Calculated properties

Calculations on NaW$_{2}$O$_{6}$ (space group P4/m) with DFT-r2SCAN yield a minimum principal-axis plasma energy ħω_p,min of 2.99 eV, a total solar absorptance of a smooth, flat surface of 52 %, a −ε$_{1}$/ε$_{2}$ at 633 nm of 0.00, a power reflection coefficient at 633 nm of 27 %, a visible light transmittance of a film 10 nm thick of 96 % and an absolute reflectance anisotropy between polarizations at 633 nm of 78 points.

With DFT-HSE06, we obtain for Ba$_{2}$BiPaO$_{6}$ (space group P2$_{1}$/c) a calculated lowest direct bandgap of 4.13 eV, a calculated band gap including spin-orbit coupling of 3.37 eV and a ρ$_{calc}$ of 7.78 g cm⁻³.

Experiment gives TeO2 (amorphous) a refractive index of 2.2 (at 589 nm). Experiment gives TeO2 (tellurite, Pbca) a size of the birefringence of 0.35 (single crystal, at 671 nm). With r2SCAN, of the electrons alone, at long wavelengths, we obtain for tellurium(IV) oxide (TeO$_{2}$) (space group Pnma) an index of refraction of 2.230 and an optical anisotropy Δn of 0.605.

Calculations on tetragonal PdBi$_{2}$ with phonons alone in PBEsol, at 300 K, with spin-orbit coupling yield a phonon contribution to the electrical resistivity at 300 K, including spin-orbit effects of 58.00 μΩ cm and an electronic mean free path ℓ at T = 300 K with spin–orbit interaction of 2.9 nm.

As measured, NbH (phase not stated) has a density of 7.6 g/cm³. Calculations on niobium monohydride (NbH) (space group Fm$\bar{3}$m) with DFT-r2SCAN yield a ρ$_{calc}$ of 7.78 g cm⁻³, an E$_{coh}$ per atom of 4.53 eV atom⁻¹ and a total DOS at the Fermi energy of 0.68 per eV per atom.

With r2SCAN+D4, harmonic, we obtain for AlMoO$_{4}$ (space group C2/m) a lowest zone-centre optical mode frequency calculated with r2SCAN (negative if imaginary) of 136 1/cm, a highest Γ-point phonon frequency without LO-TO splitting (r2SCAN) of 879 1/cm, a r2SCAN minimum phonon frequency ω$_{min}$ over cell-doubling modes (< 0 if imaginary) of 76 1/cm, a largest imaginary phonon frequency (r2SCAN, given as negative, 0 if none) of 0 1/cm, a highest r2SCAN phonon frequency of 908 1/cm and an average phonon frequency (r2SCAN) of 450 1/cm.

With DFT-r2SCAN, we obtain for lithium calcium germanate (Li$_{2}$CaGeO$_{4}$) (space group I$\bar{4}$2m) an ion-clamped dielectric constant of 3.12, a frequency of the softest optical mode at the Brillouin-zone center of 185 1/cm, a top of the phonon spectrum at Γ with the LO–TO correction applied of 819 1/cm and a mean wavenumber of the polar vibrational modes of 254 1/cm.

Calculations on Cu2HgTeI2 (space group Cmc21) with DFT-r2SCAN yield a lowest direct bandgap of the r²SCAN bands used as model input of 1.23 eV.